Calculated properties

[DFT (r2SCAN)] InGaTeO₆ [P321], (30-32) slab: ionization potential = 7.46 eV
[DFT (r2SCAN)] β-SiB₃, (110) slab: ionization potential = 5.05 eV
[DFT (r2SCAN)] KAgF₂ [P6₃/mmc], (10-10) slab: ionization potential = 4.84 eV
[DFT (r2SCAN)] MgAl₂SiP₄ [I-42m], (102) slab: ionization potential = 5.76 eV
[DFT (r2SCAN)] HfMo₂O₈ [P4/nnc], (101) slab: ionization potential = 8.98 eV
[r2SCAN+rVV10] β-GaS [P6₃/mmc], (0001) slab: ionization potential = 6.18 eV [expt.: GaS (P63/mmc): ionisation energy 6.5 eV]
[r2SCAN+rVV10] SnTe [Ama2], (010) slab: ionization potential = 4.27 eV
[DFT (r2SCAN)] Pb2As2O7 [C2/m], (010) surface: ionization potential = 5.93 eV